RPBE gives a (112) slab of Ni₄H₃ (space group #139) a ΔE_CO* (RPBE) of -1.39 eV.

RPBE predicts that a (110) slab of Zn₂FeRu(P₂O₇)₂ (space group #2) (remark: relaxed again to a c axis 7% longer than its try's) has a ΔE_CO* (RPBE) of -2.24 eV.